Simulation summary

Formula  Space group  Case  Theory  Result
tetragonal AsFeLaO  -  T/K = 300  DFT-r2SCAN  frequency below which heat is carried in 100 nm grains (50%) 83 cm-1; frequency below which heat is carried in 100 nm grains (90%) 344 cm-1
BaSn3  P63/mmc, hexagonal  -  PBEsol + SOC  electron phonon coupling lambda 0.58; three lowest branches share of lambda 28 %; superconducting temperature 1.2 K; superconducting temperature anisotropic 1.2 K; superconducting temperature by McMillan's formula 1.4 K; superconducting temperature by Allen and Dynes formula 1.4 K